At the DFT (r2SCAN) level, an O atom (bonded to 3 In at 2.06 to 2.21 Å) in amorphous In2O3 (defect-free, quenched sample 4) (remark: such values missed their lab check; a learned potential made the glass) shows an electric quadrupole coupling constant C_Q of the O-17 nucleus of 4.69 MHz and an EFG asymmetry parameter η of 0.10.